Calculated properties

[r2SCAN-D4//ωB97X-D3(BJ)] Cl⁻ + CH2Br⁺ ion-pair channel of gas-phase CH2ClBr under electron impact (remark: not checked against measurements): thermodynamic energy threshold E_thr at 0 K = 8.44 eV
[transition-state theory on HSE06-D3(BJ)//r2SCAN+rVV10] hydroxyl-terminated α-Al2O3(0001), 15.3 bridging OH per nm², reaction O-H* + (O)2AlMe* → (O)3Al* + CH4 (later ligand exchange; following O-H* + AlMe3 → O-AlMe2* + CH4 and then O-H* + O-AlMe2* → (O)2AlMe* + CH4; the grafted Al is bonded to one Al, two O and one OH of the surface), A = 1.37 nm² per surface cell (remark: r2SCAN+rVV10 missed its lab check on barriers): lg(k/s⁻¹) at 100 °C = -14.5, lg(k/s⁻¹) at 200 °C = -8.9, lg(k/s⁻¹) at 300 °C = -5.3, lg(k/s⁻¹) at 400 °C = -2.7
[LAK + Boltzmann transport] Al-terminated D513 Ni2Al3(0001) with a flat, clean surface, surface termination: first layer 1.44 Å above second layer ((Al)), primitive in-plane cell (remark: the same calculation in r2SCAN missed its lab check on pure metals): complement of the specularity parameter, 1 - p (0 for specular scattering) = 0.086, (ρ_film − ρ0)·t/2 for a thick film with two identical surfaces = 1.61 μΩ cm nm, degree of diffuse electron scattering 1 - p without relaxation (0 when purely specular) = 0.083, Δρ·d per surface, thick-film limit, p = 0 = 18.82 μΩ cm nm
[r2SCAN+rVV10] α-cristobalite SiO2(101) with 4.9 single silanols per nm², band of the antisymmetric N-C stretch of CH3 bonded to N (mixed with the rock of CH3 bonded to N; bend of OH bonded to Si; the lower in wavenumber of 2 such; one mode per cell) at the reacting site after the step O-H* + HfCp(NMe2)3 → O-Hf(C5H5)(NMe2)2* + HNMe2, 1.6 nm² cell (remark: such values missed their lab check in r2SCAN+rVV10; the product may have lower forms): harmonic vibrational wavenumber ν̃ = 1132 cm^-1
[transition-state theory on r2SCAN+rVV10] bare TiN(100), reaction Hf(NMe2)3* → Hf(NMe2)2* + NMe2* (further dissociation; following Hf(NMe2)4 → Hf(NMe2)3* + NMe2*; the grafted Hf is bonded to one N of the surface), 1.16 nm² cell (remark: not checked against measurements; its electronic state is in doubt): lg(k/s⁻¹) at 100 °C = -10.3, lg(k/s⁻¹) at 200 °C = -5.3, lg(k/s⁻¹) at 300 °C = -2.1, lg(k/s⁻¹) at 400 °C = 0.2
[PBEsol ΔSCF on r2SCAN+rVV10 geometries] bare amorphous InGaZnO4 substrate, F atom (bonded to B, and to Zn of the surface) of intact adsorbed BF3, areal coverage of 0.86 per square nanometer (remark: not checked against measurements; one small patch, and a learned potential made the glass): F 1s binding energy shift relative to F bonded to B in gas-phase BF3 = -3.17 eV
[harmonic transition-state theory on optB88-vdW//rev-vdW-DF2] dissociation of adsorbed SiHI into adsorbed SiI and an adsorbed H atom on Ni-terminated δ-Ni2Si(100) (axes b < a < c) (remark: the same calculation in rev-vdW-DF2 missed its lab check on barriers): log10 of the forward rate constant in s⁻¹ at 200 °C = 11.1, log10 of the forward rate constant in s⁻¹ at 300 °C = 11.5, log10 of the forward rate constant in s⁻¹ at 400 °C = 11.8
[detailed balance with unit sticking on rev-vdW-DF2] RuH2(PF3)4 on CsCl-type RuSi(110) terminated by both Ru and Si (remark: this method missed its lab check on binding energies): lg(k_des/s⁻¹) at T = 200 °C = 10.3, lg(k_des/s⁻¹) at T = 300 °C = 11.8, lg(k_des/s⁻¹) at T = 400 °C = 12.8
[DFT (r2SCAN)] Si vacancy with added 2 H near the interface of Si3N4 on Si(001), d_int = 3.8 Å (in Si, from interface #1) (remark: one site in one model; the defect moves or rebonds away from this site; includes a wider rearrangement of the stack; the carrier is trapped on other atoms nearby; not checked against measurements): ΔE_pass (molecular H2 reference, EF at Si midgap, negative if exothermic) = -1.07 eV
[DFT (r2SCAN)] baddeleyite-type hafnium oxide, pair made of the Hf vacancy and interstitial H, charge -1, at a 3-fold site of O, C1 symmetry, atom: the defect's H, with 1 O as neighbours (remark: the structure may be metastable in r2SCAN; the structure changed as it relaxed): largest eigenvalue of the on-site force-constant matrix (all other atoms held fixed) = 45.9 eV/Å², self-force constant along the middle principal axis with the rest of the lattice frozen = 2.65 eV/Å², smallest eigenvalue of the on-site force-constant matrix with all other atoms held fixed = 1.59 eV/Å², ΔZPE (H − D, harmonic approximation) = 89 meV
[ωB97X-D3(BJ)] gaseous CHF2CF2CHF2⁻, doublet, in loosely held pieces, anion of: 1,1,2,2,3,3-hexafluoropropane (remark: the ion is at best metastable): energy of zero-point vibrations = 1.428 eV
[LAK on r2SCAN+rVV10 geometries] Ta-doped 2H-WS2 (P63/mmc) with 4.17% of W sites substituted (7.7×10²⁰ cm⁻³), bulk layered host at its undoped r2SCAN+rVV10 lattice constants, regularly spaced neutral dopants, without spin-orbit effects (remark: not checked against measurements): EV − EF (undoped host with the same number of holes in jellium) = 0.437 eV